DFT results

L10 VRh, +1.12% [110]/[001] shear strain by DFT (r2SCAN) -> mean nearest-neighbour distance 2.627 Å, shortest bond length from Rh to its first coordination sphere 2.627 Å, maximum distance from Rh to its first-shell neighbors 2.719 Å
CuAuSn (I4/mmm, No. 139), +3% biaxial strain in (001), no Poisson relaxation by DFT (r2SCAN) -> mean nearest-neighbour distance 2.721 Å, shortest bond length from Cu to its first coordination sphere 2.682 Å, maximum distance from Cu to its first-shell neighbors 3.001 Å
MnPd5Bi (P4/mmm), spins up-up-down by DFT-PBEsol -> mean nearest-neighbour distance 2.725 Å
HfZr3NbN5 (Imm2), +6.75% shear strain between [001] and [010] by DFT (r2SCAN) -> mean nearest-neighbour distance 2.250 Å, shortest bond length from Zr to its first coordination sphere 2.263 Å, maximum distance from Zr to its first-shell neighbors 2.318 Å
Ba<sub>2</sub>Li<sub>6</sub>In (P-3m1, No. 164), ε_[0001] = +1.5%, uniaxial by DFT (r2SCAN) (remark: doubtful: the k-mesh, or the interpolation on it, may be too coarse) -> mean nearest-neighbour distance 3.154 Å, shortest bond length from Li to its first coordination sphere 3.028 Å
Ga<sub>2</sub>Bi<sub>2</sub>S<sub>5</sub> (P-3m1, No. 164), in the unit cell of Ga<sub>2</sub>Bi<sub>2</sub>Se<sub>5</sub> by r2SCAN+rVV10 -> mean nearest-neighbour distance 2.715 Å, mean first-shell distance ⟨R⟩ for the S site 2.788 Å
Sr<sub>2</sub>BiTaO<sub>6</sub> (C2/m, No. 12), in the unit cell of Ba<sub>2</sub>BiTaO<sub>6</sub> by DFT-PBEsol -> mean nearest-neighbour distance 2.162 Å, mean distance between the strontium site and the 5 closest atoms 2.609 Å
Ti<sub>5</sub>Pt (C2/m, No. 12), in the unit cell of V<sub>5</sub>Pt by DFT-PBEsol -> mean nearest-neighbour distance 2.567 Å, mean first-shell distance ⟨R⟩ for the Ti site 2.728 Å
ordered SnTaS<sub>0.5</sub>Se<sub>3.5</sub> (P3m1, No. 156), +1.6% biaxial strain in (0001), no Poisson relaxation by r2SCAN+D3(BJ) -> mean nearest-neighbour distance 2.641 Å, shortest bond length from Se to its first coordination sphere 2.636 Å, maximum distance from Se to its first-shell neighbors 2.682 Å
MoAg<sub>2</sub>Co (Cmcm, No. 63), in the unit cell of MoIr<sub>2</sub>Co by DFT-PBEsol -> mean nearest-neighbour distance 2.504 Å, mean distance between the silver site and the 12 closest atoms 2.670 Å
RuGeO<sub>4</sub> (Cmmm, No. 65), in the unit cell of RuWO<sub>4</sub> by DFT (r2SCAN) -> mean nearest-neighbour distance 1.943 Å, mean distance between the germanium site and the 6 closest atoms 1.928 Å
Ir<sub>2</sub>SnPb<sub>7</sub> (Cm, No. 8), +1.5% biaxial strain in (001), no Poisson relaxation by DFT (r2SCAN) -> mean nearest-neighbour distance 2.856 Å, shortest bond length from Sn to its first coordination sphere 2.726 Å, maximum distance from Sn to its first-shell neighbors 2.726 Å